{"formula": "non-crystalline InGaZnO4", "case": "In atom (bonded to 5 O; 2.91 Å from the defect) at an O vacancy (charge 0; the missing O was bonded to 3 In and 1 Zn; nearest metals In at 1.3 Å, In at 2.1 Å, Zn at 2.2 Å, In at 2.9 Å and Ga at 3.0 Å)", "xc": "r2SCAN meta-GGA", "remark": "such values missed their lab check, which had only other elements; a learned potential made the glass", "quadrupole coupling C_Q of ¹¹⁵In [MHz]": -310, "field-gradient asymmetry η": 0.15}